Simulation summary

[r2SCAN+rVV10] β-Si3N4(0001) with 6.0 NH2 and 6.0 NH per nm², band of the Si-N stretch of NH2 bonded to Si (mixed with the motion of the slab's own bonds; 5 modes per cell) at the reacting site before the step N-H* + Hf(NMe2)4 → N-Hf(NMe2)3* + HNMe2, 1.5 nm² cell: mean length of the bonds involved in the stretch = 1.728 Å, longitudinal Cartesian force constant between the bonded atoms = 20.2 eV/Å²
[DFT (PBEsol)] hydroxylated α-cristobalite SiO₂(101) (single silanols, 4.9 OH/nm²), band of the symmetric C-H stretch of CH3 bonded to O (3 modes per cell) at the reacting site after the step O-H* + Si(nPr)(OMe)3 → O-Si(OMe)3* + C3H8, slab model with a cell area of 1.6 nm² (remark: the product may have lower forms): mean length of the bonds involved in the stretch = 1.103 Å